compound  symmetry  case  theory  oxygen adsorption energy predicted by a machine-learning interatomic potential on a structure optimised by the potential rather than by DFT [eV]
half-Heusler MnPtSn  F4̄3m  (111) facet, slab: large  learned potential, on a structure that it relaxed and DFT didn't  0.837
Al2 B2 Co1 Mn2  Cmmm  (010) facet, slab: large  learned potential, on a structure that it relaxed and DFT didn't  -1.698
MnSn₂ (manganese distannide)  I4/mcm  (110) facet, slab: large  learned potential, on a structure that it relaxed and DFT didn't  -0.266
C4 Mo1 Ta4  I4/m  (001) facet, slab: large  learned potential, on a structure that it relaxed and DFT didn't  -1.096